Simulation summary

crystal & case & theory & remark & result \\
\hline
non-crystalline SiO₂ with 4.1 surface OH groups per square nanometer & reaction O-H* + RuO4 → O-RuO3(OH)* at a full inhibitor layer of octylphosphonic acid (bound by OctPO3H2 + OH* → PC8H18O3* + H2O; 4.1 per nm²), less one molecule per cell,, 1.45 nm² cell, gas at 10 Pa & transition-state theory on rev-vdW-DF2//r2SCAN+rVV10 & not checked against measurements; an unconfirmed saddle; one patch of a glass that a learned potential made; the reference layer relaxed to a lower form; the slab has a lower form; with estimated vibrations & base-10 logarithm of the unimolecular rate constant from the adsorbed state in s⁻¹ at 250 °C -2.2 \\
amorphous Si3N4 with 4.3 NH2 and 4.3 NH per nm² & reaction [C4H11N]* + HfCl4 → [C4H11N]·HfCl4 at a full inhibitor layer of butylamine (bound by BuNH2 → C4H11N*; 1.7 per nm²), less one molecule per cell,, 1.16 nm² cell, gas at 10 Pa & transition-state theory on optB88-vdW//r2SCAN+rVV10 & not checked against measurements; its edge-sharing tetrahedra may be unusually reactive; one patch of a glass that a learned potential made; the reference layer relaxed to a lower form; the slab has a lower form; with estimated vibrations & base-10 logarithm of the unimolecular rate constant from the adsorbed state in s⁻¹ at 250 °C -9.1 \\
non-crystalline HfO₂ with 6.7 surface OH groups per square nanometer & reaction O-H* + Hf(NMe2)4 → O-Hf(NMe2)3* + HNMe2 (Hf(NMe2)4 = tetrakis(dimethylamido)hafnium) at a full inhibitor layer of trimethoxy(phenyl)silane (bound by SiPh(OMe)3 + H* → SiC8H11O2* + CH4O; 2.5 per nm²), 1.19 nm² cell, gas at 10 Pa & transition-state theory on rev-vdW-DF2//r2SCAN+rVV10 & not checked against measurements; from a constrained structure, not a true saddle; one patch of a glass that a learned potential made; with estimated vibrations & base-10 logarithm of the unimolecular rate constant from the adsorbed state in s⁻¹ at 250 °C -34.4 \\
non-crystalline Al₂O₃ with 7.2 surface OH groups per square nanometer & reaction MoOF4 → MoOF3* + F* at a full inhibitor layer of bis(dimethylamino)dimethylsilane (bound by SiMe2(NMe2)2 + H* → SiC4H12N* + C2H7N; 1.8 per nm²), 1.11 nm² cell, gas at 10 Pa & transition-state theory on rev-vdW-DF2//r2SCAN+rVV10 & not checked against measurements; from a constrained structure, not a true saddle; one patch of a glass that a learned potential made; the slab has a lower form; the top may be a constrained point on the way into the layer; with estimated vibrations & base-10 logarithm of the unimolecular rate constant from the adsorbed state in s⁻¹ at 400 °C 5.5 \\
bare Ru(0001) & reaction [C5H14NSi]* + RuCp2 → C5H5* + [C5H14NSi]Ru(C5H5)* (RuCp2 = bis(cyclopentadienyl)ruthenium) at a full inhibitor layer of (dimethylamino)trimethylsilane (bound by SiMe3(NMe2) → SiC5H14N* + ½ H2; 1.9 per nm²), 1.57 nm² cell, gas at 10 Pa & transition-state theory on optB88-vdW//r2SCAN+rVV10 & not checked against measurements; from a constrained structure, not a true saddle; with estimated vibrations & base-10 logarithm of the unimolecular rate constant from the adsorbed state in s⁻¹ at 250 °C -16.2 \\